Formula & Case & Method & Remark & WF shift vs. uncoated substrate [eV] \\
\hline
pristine TiN(100) & ordered monolayer of the carboxylic acid C7H6O2 (R-COOH → RCOO* + ½ H2, R = phenyl), packing density 3.74 molecules/nm², 1 per supercell & optB88-vdW on rev-vdW-DF2 geometries & this kind of calculation missed its lab check; such changes were mostly too negative; noisy by about 0.05 eV & -0.17 \\
Cu(100) (clean surface) & ordered monolayer of the carboxylic acid C7H6O2 (R-COOH → RCOO* + ½ H2, R = phenyl), packing density 5.26 molecules/nm², 2 per supercell & rev-vdW-DF2 & this kind of calculation missed its lab check; such changes were mostly too negative & -1.28 \\